DFT results

AM05 run on RbCl2 (I4/mmm), (110)-plane biaxial strain: +1.5% finished: m_e* = 1.42 m_0